Computed values

hexagonal Hf2N2Se in P6_3/mmc; GGA-PBEsol; electron effective mass 0.42 m_e
KVCl6 in R-3; r²SCAN (remark: doubtful); electron effective mass 3.50 m_e
rhombohedral Na2BaSnCl6 in R3; r2SCAN+rVV10; electron effective mass 1.04 m_e
tetragonal BeCdSnSiP4 in I-4; TASK; electron effective mass 0.30 m_e
Cu2ScGaSe4 in I-42m; HSE; electron effective mass 0.72 m_e
triclinic Ga4Se2Te3S in P1; r²SCAN; electron effective mass 0.21 m_e
rhombohedral HgMg4Se2Te3 in R3m; HSE; electron effective mass 0.15 m_e
trigonal KTlS in P3m1; HSE; electron effective mass 0.29 m_e
monoclinic In2Ga2S2TeSe in Pm; GGA-PBEsol (remark: doubtful); electron effective mass 0.30 m_e
NaLiSn2F6 in R3; MS0; electron effective mass 0.64 m_e
monoclinic TaGaSeCl4 in C2; optB88-vdW (remark: doubtful); electron effective mass 1.82 m_e
Sr3In2O6 in I4/mmm; GGA-PBEsol; electron effective mass 0.29 m_e
orthorhombic ordered Sc0.8In0.2N in Immm; OFR2; electron effective mass 0.31 m_e
monoclinic InScGe2O7 in C2; r2SCAN+rVV10; electron effective mass 0.38 m_e
monoclinic RbHSe in P2_1/m; EV93; electron effective mass 0.42 m_e
monoclinic La3LuN2Se2F2 in Cm; r²SCAN; electron effective mass 0.69 m_e